Calculated properties

Crystal	Symmetry	System	Theory	Remark	Result
monoclinic HfO2	#14	Ta_Hf-N_O pair, charge +1, spin 1/2, on the O site with 3 Hf at a mean 2.08 Å, about C1 symmetry, nucleus: O with 3 Hf at 2.03 to 2.16 Å, 2.8 Å from the atom with the most spin	r2SCAN on HSE06 geometries	this charge is never the stable one; in a test radical the isotropic part was over 25% off the all-electron value	Fermi contact hyperfine coupling a_iso of ¹⁷O -11.3 MHz; electron–nuclear dipolar coupling constant T for ¹⁷O (A∥ = A_iso + 2T) -5.55 MHz
α-Al2O3	#167	V_O-Hf_Al pair, charge 0, spin 1/2, about C1 symmetry, nucleus: O with 4 Al at 1.84 to 1.98 Å, 3.15 Å from the atom with the most spin	HSE06 hybrid DFT	-	Fermi contact hyperfine coupling a_iso of ¹⁷O -23.6 MHz; electron–nuclear dipolar coupling constant T for ¹⁷O (A∥ = A_iso + 2T) -3.40 MHz; quadrupolar coupling constant χ of oxygen-17 2.13 MHz; electric field gradient asymmetry parameter 0.61; spin density integrated over the atom's Voronoi cell 0.029 electrons; s-orbital spin population in the atom's PAW sphere 0.003 electrons
monoclinic ZrO2	-	Ag_Zr, charge 0, spin 1/2, about C1 symmetry, nucleus: O with 1 Ag at 1.98 Å and 2 Zr at 2.10 to 2.15 Å, 2.77 Å from the atom with the most spin	PBEsol on HSE06 geometries	a lower, rearranged state exists	Fermi contact hyperfine coupling a_iso of ¹⁷O -5.21 MHz; electron–nuclear dipolar coupling constant T for ¹⁷O (A∥ = A_iso + 2T) -4.67 MHz; quadrupolar coupling constant χ of oxygen-17 -6.62 MHz; spin density integrated over the atom's Voronoi cell 0.028 electrons
ordered Hf0.5Zr0.5O2	#7	Sr_Hf-Sc_Hf pair, polar orthorhombic phase, Hf and Zr in alternate (001) planes, charge 0, spin 1/2, about C1 symmetry, nucleus: O with 2 Hf at 2.04 to 2.13 Å and 1 Zr at 2.16 Å, 4.56 Å from the atom with the most spin	HSE06 hybrid DFT	a lower, rearranged state exists	Fermi contact hyperfine coupling a_iso of ¹⁷O -2.55 MHz; electron–nuclear dipolar coupling constant T for ¹⁷O (A∥ = A_iso + 2T) -2.68 MHz; quadrupolar coupling constant χ of oxygen-17 1.49 MHz; electric field gradient asymmetry parameter 0.62; spin density integrated over the atom's Voronoi cell 0.015 electrons; Np↑ − Np↓ in the atom's PAW sphere 0.013 electrons